| Crystal | Space group | System | Theory | Remark | Formation energy from the elements [eV/atom] | experimental value |
|---|---|---|---|---|---|---|
| HfTiAsSb | P3m1, trigonal | 38% unlike-species pairs, P3m1 ordering | optB88-vdW | doubtful: it includes the strain energy of another functional's geometry | -0.74 | - |
| BaCa₂Pb | Cmcm, orthorhombic | - | AM05 | - | -0.43 | - |
| BAl₂P₂As | P3m1, trigonal | - | r2SCAN-L | - | -0.39 | - |
| Zr8Ru3Pd | P4/mmm | - | HSE06 | - | -0.54 | - |
| MgZnAl₄O₈ | Amm2, orthorhombic | - | LDA | doubtful: it includes the strain energy of another functional's geometry | -3.03 | - |
| NaLi2AcBi2 | P-3m1 | - | SevenNet-0 (machine-learned potential) | - | -0.69 | - |
| BaIn₂Te₄ | I422, tetragonal | - | HSE06 | - | -0.94 | - |
| AgAlSiO₄ | I4̄, tetragonal | - | GGA-PBEsol | - | -2.28 | - |
| EuRuAs | P4/nmm, tetragonal | - | HSE06+D3(BJ) | - | -0.89 | - |
| Pd₂Ni | I4/mmm, tetragonal | ferromagnetically ordered | RPA@PBEsol | doubtful: it includes the strain energy of another functional's geometry | -0.03 | - |
| Ca₃MoO₆ | C2/m, monoclinic | - | RPA@r2SCAN | - | -2.82 | - |
| NbRu₄Al₃ | Cmmm, orthorhombic | - | GGA-PBEsol | - | -0.64 | - |
| ReMoPBi₃ | Cm, monoclinic | - | MACE-MPA-0 (machine-learned potential) | - | 0.33 | - |
| K₂InBiI₆ | R3, rhombohedral | - | MS2 | doubtful: it includes the strain energy of another functional's geometry | -1.00 | - |
| KO₃Br | P2₁/m, monoclinic | - | AM05 | - | -0.63 | KO3Br (R3m): formation enthalpy -360.2 kJ/mol, or -0.7466 eV/atom (298 K) |
| C₆H₈N₃S₅Re | P1̄, triclinic | - | rVV10 | - | -0.19 | - |
| Bi₂In₂Se₃Te₃ | R3m, rhombohedral | - | GGA-PBEsol | doubtful: it includes the strain energy of another functional's geometry | -0.34 | - |
| Os₅Sn₂Si | I4/mmm, tetragonal | - | r²SCAN | - | 0.45 | - |
| Rh₂MnSe₆ | C2/m, monoclinic | - | PET-OMat-S (machine-learned potential) | - | -0.41 | - |
| BaGeAs2O8 | C2/m | - | r²SCAN | - | -1.93 | - |
| MoNi3 | Pmmn | - | r²SCAN | doubtful: it includes the strain energy of another functional's geometry | -0.06 | - |
| delafossite AgGaO₂ | R3̄m, rhombohedral | - | LDA | doubtful: it includes the strain energy of another functional's geometry | -1.50 | - |
| ScZr₂Au₃Al₃ | Amm2, orthorhombic | - | GGA-PBEsol | - | -0.73 | - |
| Ti₂NbCu₆ | P6/mmm, hexagonal | - | GGA-PBEsol | - | -0.09 | - |